Calculated properties

* tetragonal La2YMg [P4mm, No. 99]: r2SCAN number of interstitial electrons per formula unit 0.04
* hexagonal Ba2RhZn [P63/mmc, No. 194]: r²SCAN+rVV10 number of interstitial electrons per formula unit 0.13